{"formula": "zinc-blende InP", "case": "Ga atom occupying a P lattice site, charge +3, spin 1/2, about Cs symmetry, nucleus: In with 4 P at 2.54 to 2.59 Å, 5.72 Å from the atom with the most spin, mean of 2 alike", "xc": "DD-PBE0 on HSE06 geometries", "remark": "this charge is never the stable one", "Voronoi spin population of the atom [electrons]": 0.018}
{"formula": "4H-SiC", "sg": "P63mc", "case": "Si on C's site next to Ti on Si's site, 4H polytype, charge +1, spin 1/2, on the quasi-cubic site of C and the quasi-cubic site of Si, about C3v symmetry, nucleus: C with 4 Si at 1.88 to 1.89 Å, 3.31 Å from the atom with the most spin, mean of 3 alike", "xc": "r²SCAN on HSE06 geometries", "Voronoi spin population of the atom [electrons]": 0.028}